Simulation summary

compound  space group  system  theory  result
Al3 Co1 Ti4  No. 8  biaxially strained by +1% in the (001) plane  LDA  DOS near EF (about ±0.2 eV) 0.971 states/eV per atom
Ge2 Pb1 Si1  No. 38  +0.8% uniaxial deformation along [100]  r²SCAN  DOS near EF (about ±0.2 eV) 0.056 states/eV per atom; E_strained − E_unstrained 0.435 meV atom⁻¹; axial stress under uniaxial loading (tensile positive) 0.736 GPa
Cd2 Y1  No. 63  -  GGA-PBEsol  DOS near EF (about ±0.2 eV) 0.563 states/eV per atom
Ca1 Ge2 Pt1  No. 166  -  r2SCAN+rVV10  DOS near EF (about ±0.2 eV) 0.288 states/eV per atom; average Fermi velocity 7.983 10⁵ m/s